DFT results

r²SCAN+rVV10 predicts that ClF3/θ-TaN(0001) with a full monolayer of NH on the next-layer N positions (coverage 1.12 per nm², reacted: split into F2Cl (unbound) and HF (with H from the surface, unbound), 1 Cl-F bond opened) (remark: an idealized termination) has a shortest F-H bond length between adsorbate and surface of 0.99 angstrom and a shortest N-H···F hydrogen bond length, from surface H to acceptor F of 1.82 angstrom.